Simulation summary

We ran PET-MAD-S 1.6 (machine-learned potential) on K₂Mg₂PSb (space group P3m1, #156) (remark: without LO-TO splitting) and found that its highest phonon wavenumber at q = 0 (without LO–TO splitting) is 315 cm⁻¹.

We ran SevenNet-l3i5 (machine-learned potential) on HfTi₂N₃ (space group P3̄m1, #164) (remark: without LO-TO splitting) and found that its highest phonon wavenumber at q = 0 (without LO–TO splitting) is 543 cm⁻¹.

We ran PBEsol on Hf₂TiNb₂N₅ (space group Immm, #71) (+0.75% biaxial strain in the (010) plane) and found that its electronic density of states near the Fermi level (within about 0.2 eV) is 0.437 states/eV per atom, its energy relative to the unstrained structure is 2.609 meV atom⁻¹ and its mean in-plane stress σ_∥ (positive = tensile) is 5.380 GPa.

We ran r2SCAN on CdZnSSe (space group P3m1, #156) (+1.5% biaxial strain in the (0001) plane) and found that its electron effective mass is 0.14 m_0.

We ran PBE+D3(BJ) on Nb2S3Se (space group P3m1) (remark: doubtful) and found that its electronic density of states near the Fermi level (within about 0.4 eV) is 0.690 states/eV per atom.

We ran SevenNet-0+D3(BJ) (machine-learned potential) on γ-GaSe (space group R3m) (remark: without LO-TO splitting) and found that its highest phonon wavenumber at q = 0 (without LO–TO splitting) is 285 cm⁻¹. As measured, it has a highest zone-centre phonon of 307.4 cm⁻¹ (γ, single crystal, 298 K, A1 mode, Raman scattering).

We ran MACE-MPA-0 (machine-learned potential) on InAlN2 (space group P3m1) and found that its volume is 13 A^3/atom.

We ran PBEsol on MgZnO2 (space group P-3m1) (+2.4% uniaxial strain along [11-20]) (remark: without LO-TO splitting) and found that its highest phonon wavenumber at q = 0 (without LO–TO splitting) is 633 cm⁻¹.